{"compound": "Ta + Ta system (two neutral atoms in free space)", "system": "lowest electronic state found, relative to the separate atoms", "method": "scalar-relativistic LDA", "remark": "not checked against measurements; lacks spin-orbit coupling, which matters here", "interaction potential at an internuclear distance of 1.8 Å [eV]": -2.826, "interaction potential at an internuclear distance of 2 Å [eV]": -5.666}
{"compound": "hydroxylated ZrO2(-111) in the monoclinic phase, with 4.5 bridging OH/nm²", "system": "(cyclopentadienyl)trimethoxohafnium adsorbed, 1.33 nm² cell, gas at 10 Pa", "method": "transition-state theory on ωB97M-V//r2SCAN+rVV10", "remark": "not checked against measurements; includes a rearrangement of the surface", "log10 θ_mol,eq (fractional, non-reactive) at 250 °C": 0.0}
{"compound": "fluorine substituting for oxygen in amorphous InGaZnO4", "system": "at an O site originally bonded to Ga at 1.84 Å, Ga at 1.88 Å, Zn at 2.03 Å, Fermi level at the conduction band minimum, against ½F2 and ½O2", "method": "HISS", "remark": "a learned potential made the glass; not checked against measurements; one site in one model", "energy of formation for charge state +1 [eV]": -0.04}
{"compound": "Li-B co-doped wurtzite ZnO with 16.7% Li and 16.7% B on the cation sites", "system": "stress-free, one quasi-random Zn32Li8B8O48 cell", "method": "DFT (LDA)", "remark": "the same calculation in r2SCAN+rVV10 missed its lab check", "high-frequency dielectric constant perpendicular to the c axis": 3.98, "extraordinary component of the high-frequency dielectric tensor, E ∥ c": 4.09}
{"compound": "reactant-complex minimum on the gas-phase potential energy surface for SiCl(CH3)3 + Si(OOH)(OSiH3)3 → Si(CH3)3(OOSi(OSiH3)3) + HCl", "system": "singlet; second reactant: a molecular model of a hydroperoxide; surface modeled: silica", "method": "ωB97X-D3(BJ)", "entropy relative to the separated reactants at 298 K and 1 bar [J/(mol K)]": -179.7, "net Hirshfeld charge on the first reactant moiety [e]": 0.08}
{"compound": "gas-phase dissociation SnMe2(OH)2⁻ → SnMe2(OH)⁻ + OH", "method": "ωB97M-V//ωB97X-D3(BJ)", "remark": "not checked against measurements", "D(0 K) [eV]": 2.19}
{"compound": "a regular C-C bond with added 2 H near the interface of SiO2 on the polar faces of 4H-SiC (model 4)", "system": "1.1 Å into the 4H-SiC from interface 1, the Si face, (0001), of 4H-SiC against SiO2", "method": "DFT (r2SCAN)", "remark": "one site in one model; one charge is only metastable; the passivant doesn't stay bonded at the defect; the defect moves or rebonds away from this site; the same calculation in HSE06 missed its lab check", "position of the +4/+3 charge transition level relative to the valence-band maximum of 4H-SiC [eV]": -0.05, "position of the +4/+2 charge transition level relative to the valence-band maximum of 4H-SiC [eV]": -1.29, "position of the +3/+2 charge transition level relative to the valence-band maximum of 4H-SiC [eV]": -2.53}
{"compound": "OH-covered monoclinic HfO2(-111) (2.3 terminal OH nm⁻², 2.3 bridging OH nm⁻²)", "system": "band of the bend of OH bonded to two Hf (the higher in wavenumber of 2 such; one mode per cell) at the reacting site before the step O-H* + SiMe2(NMe2)2 → O-SiMe2(NMe2)* + HNMe2, 1.3 nm² cell", "method": "DFT (PBEsol)", "remark": "not checked against measurements", "IR intensity per cell with the field normal to the surface [km/mol]": 0.0}
{"compound": "gas-phase dissociative ionization e⁻ + SiMe3(OiPr) → SiMe3⁺ + OiPr + 2 e⁻", "method": "PBE0-D3(BJ)//ωB97X-D3(BJ)", "remark": "not checked against measurements", "thermochemical threshold at 0 K [eV]": 11.06}
{"compound": "Al3Nb", "space_group": "I4/mmm", "system": "oxygen atoms inserted at random interstitial positions, D022 structure, 12.0 per 100 lattice sites", "method": "DFT (PBEsol)", "N(EF) [states/(eV atom)]": 0.16}
{"compound": "pair of neutral V and Ba atoms in vacuum", "system": "lowest electronic state found, relative to the separate atoms", "method": "scalar-relativistic ωB97M-V", "remark": "not checked against measurements", "interaction potential at an internuclear distance of 0.7 Å [eV]": 639.0, "interaction potential at an internuclear distance of 0.8 Å [eV]": 402.0, "interaction potential at an internuclear distance of 0.9 Å [eV]": 261.0, "interaction potential at an internuclear distance of 1 Å [eV]": 167.8, "interaction potential at an internuclear distance of 1.1 Å [eV]": 108.9, "interaction potential at an internuclear distance of 1.2 Å [eV]": 72.60}
{"compound": "dissociative (e, 2e) ionisation of an isolated Li(allyl) molecule into a singly charged lithium cation and neutral allyl", "method": "ωB97M-V//ωB97X-D3(BJ)", "remark": "not checked against measurements", "thermochemical threshold at 0 K [eV]": 7.58}
{"compound": "symmetrical tilt grain boundary (11-23)[1-100] in hcp ruthenium", "method": "DFT (r2SCAN)", "remark": "not checked against measurements", "W_sep (work of separation) [J/m^2]": 5.13}
{"compound": "TiN(111), with a full layer of O in the places of the next N, and H on one O in three", "system": "reaction O-H* + Ru(tmm)(CO)3 → O-Ru(CO)3(tmm·H)* (Ru(tmm)(CO)3 = tricarbonyl(trimethylenemethane)ruthenium) at a full inhibitor layer of trimethoxy(propyl)silane (bound by Si(nPr)(OMe)3 + H* → SiC5H13O2* + CH4O; 1.8 per nm²), less one molecule per cell,, 1.62 nm² cell, gas at 10 Pa", "method": "transition-state theory on r2SCAN+rVV10", "remark": "not checked against measurements; from a constrained structure, not a true saddle; with estimated vibrations", "Arrhenius parameter Ea for the rate constant from the adsorbed state at 250 °C [eV]": 0.39, "lg(A/s⁻¹) for the forward reaction of the adsorbed reactant, T = 250 °C": 13.3, "log10 of the forward rate constant from the adsorbed state (s⁻¹) at 250 °C": 9.5, "log10(k_rev/s⁻¹) at 250 °C": 10.8, "log10 of the site-normalised forward rate (s⁻¹) at 250 °C, reverse step neglected": 3.0}
{"compound": "a-InGaO (In:Ga = 1:1)", "system": "O atom (bonded to 2 In and 1 Ga; 3.34 Å from the defect) at an O vacancy (charge +2; the missing O was bonded to 2 In and 1 Ga; nearest metals In at 2.1 Å, In at 2.4 Å, Ga at 2.6 Å, Ga at 3.6 Å and In at 3.7 Å)", "method": "HSE06 on r2SCAN geometries", "remark": "such values missed their lab check; a learned potential made the glass; includes a lasting rearrangement of the glass", "¹⁷O quadrupole coupling constant (C_Q) [MHz]": 4.32}
{"compound": "bare (010) surface of NiSi (space group Pnma, b < a and b < c)", "system": "Cl atom (in Cl4Mo; bonded to Mo, and to Ni of the surface) of reacted MoCl5 (split into Cl4Mo (on Ni and Si) and Cl (on Si)), coverage 0.89 per nm²", "method": "r2SCAN+rVV10", "remark": "the thin slab distorts; the surface is metastable, as it has a lower form; other products may be lower", "length of the Cl–Mo bond [Å]": 2.40, "chlorine–nickel bond distance to the surface [Å]": 2.34, "vertical position with respect to the top non-H surface atom prior to adsorption [Å]": 2.6}